Within LDA (VWN), double perovskite NbAlSr2O6 (+3% [111] uniaxial strain) is found to have a calculated VBM–CBM gap of 2.88 eV.
Within vdW-DF-C09, CuPtMo6 (Pm-3) (remark: doubtful: it includes the strain energy of another functional's geometry) is found to have a formation energy per atom of 0.01 eV per atom.
Within rVV10, PN2Br5 (P1) (remark: without LO-TO splitting) is found to have a highest phonon wavenumber at q = 0 (without LO–TO splitting) of 2284 cm-1.
Sr2LaTaO6 (C2/m) was studied in mBJ, where its calculated minimum direct energy gap equals 5.159 eV.
CdMgS2 (P4/mmm) was studied in hybrid DFT (HSE06), where its calculated VBM–CBM gap equals 1.23 eV.
InScPbCa (F-43m) was studied in optB88-vdW, where its bulk modulus B0 equals 46 GPa.
Within DFT (PBEsol), K2PdH6 (Fm-3m) is found to have a static dielectric constant κ of 6.0.
Within DFT (PBEsol), MnZrCa2O6 (Fm-3m) (remark: not the ground state; without LO-TO splitting) is found to have a highest phonon wavenumber at q = 0 (without LO–TO splitting) of 874 cm-1.
Within optB88-vdW, Pb2MgI6 (C2/m) is found to have a formation energy per atom of -1.21 eV per atom.
Within r2SCAN-L, Mo4TaW (Cmmm) is found to have a cell volume per atom of 16.2 Å^3/atom.
CdN6 (C2) (at 5 GPa) was studied in hybrid DFT (HSE06), where its calculated VBM–CBM gap equals 2.71 eV.
Within DFT (r2SCAN), CuRu4Ta3 (Pmmm) (+3% [001] uniaxial strain) is found to have a density of states within about 0.2 eV of the Fermi energy of 0.304 states/eV per atom, an energy relative to the unstrained structure of 10.48 meV per atom and a uniaxial stress σ (positive in tension) of 7.532 GPa.